Computed values

r²SCAN+rVV10 shifted to the HSE06 gap predicts that orthorhombic Na3Ba2SrBiSb2 [#38] has a long-wavelength limit of the optical refractive index n_∞ of 2.97, an ε_∞ of 8.83, a RI at 589 nm of 3.85, a long-wavelength birefringence of 0.005, a Δn(589 nm) of 0.469 and a direct absorption onset at α = 1 μm⁻¹ of 1.56 eV.
r²SCAN shifted to the HSE06 gap+SOC predicts that Cs3At2Br [P-3m1] has a long-wavelength limit of the optical refractive index n_∞ of 1.75, an ε_∞ of 3.08, a RI at 589 nm of 1.81, a long-wavelength birefringence of 0.006, a Δn(589 nm) of 0.006 and an Abbe value of 18.
r²SCAN+U shifted to the HSE06 gap gives triclinic MgCo5(P2O7)4 [#2] a long-wavelength limit of the optical refractive index n_∞ of 1.80, an ε_∞ of 3.23, a RI at 589 nm of 2.00, a long-wavelength birefringence of 0.131, a Δn(589 nm) of 0.361 and a direct absorption onset at α = 1 μm⁻¹ of 1.48 eV.
r²SCAN+rVV10 shifted to the HSE06 gap gives tetragonal silver scandium gallium selenide (Ag2ScGaSe4) [#82] a long-wavelength limit of the optical refractive index n_∞ of 2.57, an ε_∞ of 6.61, a RI at 589 nm of 2.84, a long-wavelength birefringence of 0.008, a Δn(589 nm) of 0.018 and a direct absorption onset at α = 1 μm⁻¹ of 2.58 eV.
r²SCAN+U shifted to the HSE06 gap gives monoclinic ZnFeP2O7 [#14] a long-wavelength limit of the optical refractive index n_∞ of 1.71, an ε_∞ of 2.93, a RI at 589 nm of 1.73, a long-wavelength birefringence of 0.032, a Δn(589 nm) of 0.034 and an Abbe value of 61.
r²SCAN+rVV10 shifted to the HSE06 gap predicts that triclinic C12H11N3O3 [#2] has a long-wavelength limit of the optical refractive index n_∞ of 1.86, an ε_∞ of 3.46, a RI at 589 nm of 2.01, a long-wavelength birefringence of 0.642, a Δn(589 nm) of 0.919 and a direct absorption onset at α = 1 μm⁻¹ of 2.87 eV.
r²SCAN+rVV10 shifted to the HSE06 gap gives K2YbMgAs2 [P-4m2] a long-wavelength limit of the optical refractive index n_∞ of 2.55, an ε_∞ of 6.53, a RI at 589 nm of 2.73, a long-wavelength birefringence of 0.142, a Δn(589 nm) of 0.126 and a direct absorption onset at α = 1 μm⁻¹ of 1.58 eV.
r²SCAN+rVV10 shifted to the HSE06 gap gives C7H6N4 [P21/c] a long-wavelength limit of the optical refractive index n_∞ of 1.81, an ε_∞ of 3.29, a RI at 589 nm of 1.87, a long-wavelength birefringence of 0.435, a Δn(589 nm) of 0.491 and an Abbe value of 20.